First-principles data

- MgAgSn (F4̄3m), neutral Mg antisite on the Ag site, periodic cell with 24 atoms: r²SCAN N(E) within ~0.4 eV of EF 0.318 states/eV per atom
- Y₅Zn₂Bi (I4/mcm), neutral vacant Y site (12-fold site), supercell size: 32 atoms, reference: pure elements: GGA-PBEsol formation energy 2.12 eV
- Mg₃RuPd₂Sn₃ (P6̄2m), substitutional Bi on the Sn site, 1 out of 9: TM N(E) within ~0.4 eV of EF 0.410 states/eV per atom
- BeCdSe₂ (100) surface (Pna2₁), t_film = 6.7 Å: PET-OMat-S (machine-learned potential) surface energy 0.28 J/m2